SevenNet-l3i5 (machine-learned potential) gives monoclinic Na<sub>2</sub>H<sub>2</sub>SSe (Pm, #6) (remark: doubtful: it relaxed to a cell whose proportions differ from the given one's by over 8%) a bulk modulus of 15 GPa.
PET-OMAD-S (machine-learned potential) predicts that triclinic LiAg<sub>2</sub>AsTeSe<sub>3</sub> (P1, #1) has a bulk modulus of 26 GPa.
PET-OMAD-S (machine-learned potential) gives trigonal Ga<sub>3</sub>AgLa<sub>2</sub> (P3m1, #156) a bulk modulus of 62 GPa.
LDA gives cubic Ga<sub>3</sub>Ca<sub>4</sub>LiN<sub>6</sub> (Im-3m, #229) a bulk modulus of 76 GPa.